First-principles data

Compound	Space group	Case	Functional	Remark	Result
Ir6NbTi5	No. 71	neutral missing Ir atom (next to 5 Ir, 2 Nb and 6 Ti), 24-atom host supercell	r²SCAN+SOC	-	density of states within about 0.4 eV of the Fermi level 0.656 states/eV per atom
Chevrel-phase Mo6Se8Sn	-	Ga-for-Sn substitution, 1 of 4 replaced	DFT-LDA	-	density of states within about 0.4 eV of the Fermi level 0.482 states/eV per atom
Ag2CuSbS4	I-42m	Te substituting for S, 1 in 16	DFT-LDA	-	density of states within about 0.4 eV of the Fermi level 0.227 states/eV per atom
Ba2O6YZr	No. 12	neutral Zr antisite on the Ba site, 30-atom host supercell	DFT (PBEsol)	-	density of states within about 0.4 eV of the Fermi level 0.574 states/eV per atom
MgAu8Ga2	P-1	-	HSE06 hybrid DFT	-	density of states within about 0.4 eV of the Fermi level 0.215 states/eV per atom
YNiP2	I-4m2	Te substituting for P, 1 in 18	GAM	-	density of states within about 0.4 eV of the Fermi level 0.304 states/eV per atom
AuCa2Ga4Pd3	No. 21	-	DFT (PBEsol)	-	density of states within about 0.4 eV of the Fermi level 0.506 states/eV per atom
Bi2InSr	No. 123	neutral missing In atom, 32-atom host supercell	r2SCAN meta-GGA	-	density of states within about 0.4 eV of the Fermi level 0.455 states/eV per atom
YScAgCu	P4mm	-	r²SCAN+SOC	-	density of states within about 0.4 eV of the Fermi level 0.719 states/eV per atom
Nb6GaGe	Pm-3	-	DFT (PBEsol)	-	density of states within about 0.4 eV of the Fermi level 1.167 states/eV per atom; energy of mixing from Nb3Ge and Nb3Ga in the Pm-3n structure -0.907 meV/atom
Ca3Ni7Zn2	C2/m	In substituting for Zn, 1 in 6	HSE06 hybrid DFT	-	density of states within about 0.4 eV of the Fermi level 0.437 states/eV per atom
L12 AuCu3	-	Sc-for-Au substitution, 1 of 8 replaced	r2SCAN meta-GGA	-	density of states within about 0.4 eV of the Fermi level 0.301 states/eV per atom
hexagonal pentaniobium trisilicide	-	vanadium-for-Si substitution, 1 of 12 replaced	DFT (PBEsol)	doubtful: the cell may not be fully relaxed	density of states within about 0.4 eV of the Fermi level 0.753 states/eV per atom
Ba2SrAg6	P-31m	neutral Ba vacancy, 27-atom cell	HSE06 hybrid DFT	-	density of states within about 0.4 eV of the Fermi level 0.322 states/eV per atom
AsHf2NiP	No. 194	-	r2SCAN meta-GGA	-	density of states within about 0.4 eV of the Fermi level 0.249 states/eV per atom
FeZn2Al6	P31m	Mg substituting for Zn, 1 in 12	HSEsol	-	density of states within about 0.4 eV of the Fermi level 0.305 states/eV per atom